## Na₂Pa₂ZrSe₆ (space group #12)
r2SCAN+rVV10 results
electronic density of states N(E_F) with SO coupling: 0.57 per eV per atom

## Tl2Ag2PaSe4 (space group C2/m)
HSE06 results
calculated smallest direct gap: 1.59 eV